{"compound": "aluminium phosphide", "space_group": "F4̄3m", "method": "RPBE", "cell length a [Å]": 5.540, "measured": "a = 5.42 Å (zinc blende)"}
{"compound": "N at the Σ5 (001) twist grain boundary in fcc Rh", "system": "interstitial, 2.77 solute atoms per nm²", "method": "LAK + Landauer transport", "remark": "the same calculation in r2SCAN missed its lab check on pure metals' clean boundaries; may not be converged", "RA_doped − RA_clean [fΩ m²]": 0.019, "resistance–area product (RA) [fΩ m²]": 0.394}